First-principles data

r²SCAN run on Zn₈ScY₃ (space group No. 160) finished: scandium electric field gradient (Vzz) = -0.04 ×10²¹ V/m²
r2SCAN+U+rVV10 run on Mn₂Tl₃I₈ (space group No. 12) finished: manganese electric field gradient (Vzz) = 1.77 ×10²¹ V/m², η of the EFG at Mn = 0.39, Mn quadrupolar coupling constant CQ (absolute value) = 14.1 MHz, highest zero-field quadrupole resonance frequency of the Mn nuclei = 4.11 MHz
r²SCAN run on Pd2Cu2Sb (space group R-3m) finished: palladium electric field gradient (Vzz) = -4.70 ×10²¹ V/m², η of the EFG at Pd = 0.00, Pd quadrupolar coupling constant CQ (absolute value) = 74.9 MHz, highest zero-field quadrupole resonance frequency of the Pd nuclei = 22.5 MHz, copper electric field gradient (Vzz) = 3.11 ×10²¹ V/m², η of the EFG at Cu = 0.00
r²SCAN run on Al₅Co₂Y (space group No. 71) finished: yttrium electric field gradient (Vzz) = 9.43 ×10²¹ V/m², η of the EFG at Y = 0.08, cobalt electric field gradient (Vzz) = 1.15 ×10²¹ V/m², η of the EFG at Co = 0.21, Co quadrupolar coupling constant CQ (absolute value) = 11.7 MHz, highest zero-field quadrupole resonance frequency of the Co nuclei = 2.49 MHz
r2SCAN+rVV10 run on Bi₅Ba (space group No. 71) finished: barium electric field gradient (Vzz) = -5.97 ×10²¹ V/m², η of the EFG at Ba = 0.68, Ba quadrupolar coupling constant CQ (absolute value) = 34.1 MHz, highest zero-field quadrupole resonance frequency of the Ba nuclei = 18.3 MHz
r²SCAN run on Ni₆MnW (space group No. 123) finished: tungsten electric field gradient (Vzz) = 2.11 ×10²¹ V/m², η of the EFG at W = 0.00, manganese electric field gradient (Vzz) = 0.54 ×10²¹ V/m², η of the EFG at Mn = 0.00, Mn quadrupolar coupling constant CQ (absolute value) = 4.30 MHz, highest zero-field quadrupole resonance frequency of the Mn nuclei = 1.29 MHz
r2SCAN+rVV10 run on AcPbLiTe₃ (space group No. 11) finished: actinium electric field gradient (Vzz) = 10.4 ×10²¹ V/m², η of the EFG at Ac = 0.80
r²SCAN run on LiCuP2O6 (space group C2/c) finished: lithium electric field gradient (Vzz) = -0.157 ×10²¹ V/m², η of the EFG at Li = 0.47, Li quadrupolar coupling constant CQ (absolute value) = 0.152 MHz, highest zero-field quadrupole resonance frequency of the Li nuclei = 0.079 MHz, copper electric field gradient (Vzz) = -8.56 ×10²¹ V/m², η of the EFG at Cu = 0.76
r²SCAN run on Ca3Ag3Sn (space group C2/m) finished: tin electric field gradient (Vzz) = 7.77 ×10²¹ V/m², η of the EFG at Sn = 0.35
r2SCAN+U run on Li2AgNiF6 (space group P1) finished: silver electric field gradient (Vzz) = -18.5 ×10²¹ V/m², η of the EFG at Ag = 0.17, nickel electric field gradient (Vzz) = -2.10 ×10²¹ V/m², η of the EFG at Ni = 0.20, Ni quadrupolar coupling constant CQ (absolute value) = 8.24 MHz, highest zero-field quadrupole resonance frequency of the Ni nuclei = 4.15 MHz
r2SCAN+rVV10 run on CaSrRb₂Br₆ (space group No. 14) finished: rubidium electric field gradient (Vzz) = -1.52 ×10²¹ V/m², η of the EFG at Rb = 0.07, Rb quadrupolar coupling constant CQ (absolute value) = 4.90 MHz, highest zero-field quadrupole resonance frequency of the Rb nuclei = 2.45 MHz, strontium electric field gradient (Vzz) = 0.76 ×10²¹ V/m², η of the EFG at Sr = 0.16
r²SCAN run on Sc4CuC2Bi (space group P-6m2) finished: bismuth electric field gradient (Vzz) = -82.6 ×10²¹ V/m², η of the EFG at Bi = 0.00, Bi quadrupolar coupling constant CQ (absolute value) = 843 MHz, highest zero-field quadrupole resonance frequency of the Bi nuclei = 140 MHz